Calculated properties

Task: estimate the r²SCAN result for Al3Ru4Ge (Im-3m, cubic).
Answer: incompressibility 232 GPa